{"formula": "a-InGaZnO4 at a low density of 5.24 g/cm³", "case": "O atom (bonded to 2 Ga and 1 Zn; 3.71 Å from the defect) at interstitial H (charge +1; as a hydroxyl; nearest metals Ga at 2.5 Å, Zn at 2.5 Å, Zn at 2.9 Å, In at 3.1 Å and In at 3.4 Å)", "xc": "LAK on r2SCAN geometries", "remark": "such values missed their lab check; a learned potential made the glass", "NQCC C_Q for ¹⁷O [MHz]": 3.43}
{"formula": "amorphous indium gallium zinc oxide with an atomic ratio of In:Ga:Zn = 4:2:3", "case": "O atom (bonded to 1 In and 3 Zn; 3.90 Å from the defect) at an O vacancy (charge +2; the missing O was bonded to 3 In and 1 Ga; nearest metals In at 2.0 Å, In at 2.4 Å, In at 2.7 Å, Ga at 2.9 Å and In at 3.2 Å)", "xc": "HSE06 on r2SCAN geometries", "remark": "such values missed their lab check; a learned potential made the glass", "NQCC C_Q for ¹⁷O [MHz]": -2.10}
{"formula": "amorphous indium gallium zinc oxide with an atomic ratio of In:Ga:Zn = 2:1:2", "case": "O atom (bonded to 2 In and 1 Zn; 3.10 Å from the defect) at interstitial H (charge -1; as a hydroxyl; nearest metals Zn at 2.3 Å, In at 2.5 Å, Zn at 2.5 Å, In at 2.6 Å and Ga at 2.7 Å)", "xc": "r2SCAN meta-GGA", "remark": "such values missed their lab check; a learned potential made the glass; it may ionize in a larger cell; metals trap two of the electrons, and in HSE06 such forms are almost never as stable as charge +1; includes a lasting rearrangement of the glass", "NQCC C_Q for ¹⁷O [MHz]": 4.26, "EFG tensor asymmetry": 0.63}
{"formula": "amorphous indium gallium zinc oxide with an atomic ratio of In:Ga:Zn = 4:1:1", "case": "O atom (bonded to 2 In and 1 Ga; 2.57 Å from the defect) at an O vacancy holding one H (charge +1; as H on metal; the missing O was bonded to 3 In and 1 Zn; nearest metals In at 2.0 Å, In at 2.2 Å, Zn at 2.3 Å, In at 2.4 Å and Zn at 3.2 Å)", "xc": "HSE06 on r2SCAN geometries", "remark": "such values missed their lab check; a learned potential made the glass", "NQCC C_Q for ¹⁷O [MHz]": 5.27}
{"formula": "amorphous indium gallium zinc oxide with an atomic ratio of In:Ga:Zn = 2:2:1", "case": "O atom (bonded to 1 In and 2 Ga; 2.93 Å from the defect) at interstitial H (charge -1; as H on metal; nearest metals Ga at 1.6 Å, In at 2.7 Å, Zn at 2.8 Å, In at 3.1 Å and Ga at 3.5 Å)", "xc": "HSE06 on r2SCAN geometries", "remark": "such values missed their lab check; a learned potential made the glass; usually not the lowest form at this charge; includes a lasting rearrangement of the glass", "NQCC C_Q for ¹⁷O [MHz]": 4.30}
{"formula": "amorphous indium gallium zinc oxide with an atomic ratio of In:Ga:Zn = 10:1:1", "case": "O atom (bonded to 4 In; 3.53 Å from the defect) at interstitial H (charge +1; as a hydroxyl; nearest metals In at 2.5 Å, In at 2.6 Å, In at 2.8 Å, In at 2.9 Å and In at 2.9 Å)", "xc": "LAK on r2SCAN geometries", "remark": "such values missed their lab check; a learned potential made the glass; the structure isn't a minimum in HSE06; includes a lasting rearrangement of the glass; the sign means little, as η is near 1", "NQCC C_Q for ¹⁷O [MHz]": 2.33}
{"formula": "indium zinc oxide (amorphous, 1 In per 3 Zn)", "case": "O atom (bonded to 4 Zn at 1.91 to 2.04 Å), defect-free, quenched sample 1", "xc": "r2SCAN meta-GGA", "remark": "such values missed their lab check; a learned potential made the glass; the sign means little, as η is near 1", "NQCC C_Q for ¹⁷O [MHz]": 2.06, "EFG tensor asymmetry": 0.95}
{"formula": "amorphous Ga-Zn oxide (Ga:Zn = 1:2)", "case": "O atom (bonded to 1 Ga and 3 Zn; 3.47 Å from the defect) at interstitial H (charge -1; as a hydroxyl; nearest metals Ga at 2.4 Å, Zn at 2.5 Å, Zn at 2.5 Å, Zn at 2.6 Å and Zn at 3.0 Å)", "xc": "LAK on r2SCAN geometries", "remark": "such values missed their lab check; a learned potential made the glass; it may ionize in a larger cell; metals trap two of the electrons, and in HSE06 such forms are almost never as stable as charge +1", "NQCC C_Q for ¹⁷O [MHz]": -2.51}
{"formula": "amorphous In-Ga-Zn oxide (In:Ga:Zn = 3:1:2)", "case": "O atom (bonded to 2 In and 2 Zn at 1.98 to 2.27 Å), defect-free, quenched sample 1", "xc": "r2SCAN with semicore states", "remark": "such values missed their lab check; a learned potential made the glass", "NQCC C_Q for ¹⁷O [MHz]": 2.94}
{"formula": "indium gallium oxide (amorphous, 1 In per 1 Ga)", "case": "O atom (bonded to 1 In and 2 Ga; 1.89 Å from the defect) at interstitial H (charge +1; as a hydroxyl; nearest metals In at 2.7 Å, In at 2.7 Å, Ga at 2.8 Å, In at 2.8 Å and In at 2.9 Å)", "xc": "HSE06 on r2SCAN geometries", "remark": "such values missed their lab check; a learned potential made the glass; includes a lasting rearrangement of the glass", "NQCC C_Q for ¹⁷O [MHz]": 4.91}
{"formula": "amorphous indium gallium zinc oxide with an atomic ratio of In:Ga:Zn = 3:1:1", "case": "O atom (bonded to 3 In and 1 Ga; 2.80 Å from the defect) at interstitial H (charge -1; as H on metal; nearest metals Zn at 1.7 Å, In at 1.9 Å, In at 3.0 Å, In at 3.3 Å and Ga at 3.4 Å)", "xc": "HSE06 on r2SCAN geometries", "remark": "such values missed their lab check; a learned potential made the glass; usually not the lowest form at this charge", "NQCC C_Q for ¹⁷O [MHz]": 2.76}
{"formula": "amorphous indium gallium zinc oxide with an atomic ratio of In:Ga:Zn = 5:1:6", "case": "O atom (bonded to 1 In and 3 Zn; 3.99 Å from the defect) at interstitial H (charge -1; as a hydroxyl; nearest metals Zn at 2.5 Å, In at 2.6 Å, In at 2.6 Å, Ga at 2.7 Å and Zn at 2.9 Å)", "xc": "HSE06 on r2SCAN geometries", "remark": "such values missed their lab check; a learned potential made the glass; it may ionize in a larger cell; metals trap two of the electrons, and in HSE06 such forms are almost never as stable as charge +1", "NQCC C_Q for ¹⁷O [MHz]": -2.24}
{"formula": "amorphous indium gallium zinc oxide with an atomic ratio of In:Ga:Zn = 2:1:1", "case": "O atom (bonded to 2 In, 1 Ga and 1 Zn; 3.13 Å from the defect) at an O vacancy holding two H (charge 0; as two H on metals; the missing O was bonded to 1 In, 1 Ga and 1 Zn; nearest metals Zn at 1.5 Å, Ga at 2.0 Å, In at 2.2 Å, Ga at 2.8 Å and Zn at 3.7 Å)", "xc": "LAK on r2SCAN geometries", "remark": "such values missed their lab check; a learned potential made the glass", "NQCC C_Q for ¹⁷O [MHz]": 2.46}
{"formula": "amorphous indium gallium zinc oxide with an atomic ratio of In:Ga:Zn = 1:3:6", "case": "O atom (bonded to 1 In and 3 Zn; 3.98 Å from the defect) at interstitial H (charge -1; as a hydroxyl; nearest metals Zn at 2.4 Å, Zn at 2.5 Å, Ga at 2.8 Å, Ga at 2.9 Å and Zn at 2.9 Å)", "xc": "r2SCAN meta-GGA", "remark": "such values missed their lab check; a learned potential made the glass; it may ionize in a larger cell; metals trap two of the electrons, and in HSE06 such forms are almost never as stable as charge +1", "NQCC C_Q for ¹⁷O [MHz]": -3.51, "EFG tensor asymmetry": 0.13}
{"formula": "indium gallium oxide (amorphous, 3 In per 1 Ga)", "case": "O atom (bonded to 4 In at 2.08 to 2.65 Å), defect-free, quenched sample 1", "xc": "HSE06 on r2SCAN geometries", "remark": "such values missed their lab check; a learned potential made the glass", "NQCC C_Q for ¹⁷O [MHz]": 3.07}
{"formula": "gallium zinc oxide (amorphous, 1 Ga per 1 Zn)", "case": "O atom (bonded to 2 Ga and 2 Zn; 2.66 Å from the defect) at an O vacancy holding two H (charge +2; as one H on metal and a hydroxyl; the missing O was bonded to 2 Ga and 1 Zn; nearest metals Ga at 1.7 Å, Ga at 2.1 Å, Zn at 2.2 Å, Zn at 3.3 Å and Zn at 3.5 Å)", "xc": "LAK on r2SCAN geometries", "remark": "such values missed their lab check; a learned potential made the glass", "NQCC C_Q for ¹⁷O [MHz]": 2.05}
{"formula": "amorphous indium gallium zinc oxide with an atomic ratio of In:Ga:Zn = 2:3:1", "case": "O atom (bonded to 2 In, 1 Ga and 1 Zn; 3.47 Å from the defect) at interstitial H (charge +1; as a hydroxyl; nearest metals In at 2.7 Å, In at 2.8 Å, In at 2.9 Å, In at 2.9 Å and In at 3.0 Å)", "xc": "LAK on r2SCAN geometries", "remark": "such values missed their lab check; a learned potential made the glass", "NQCC C_Q for ¹⁷O [MHz]": -1.37}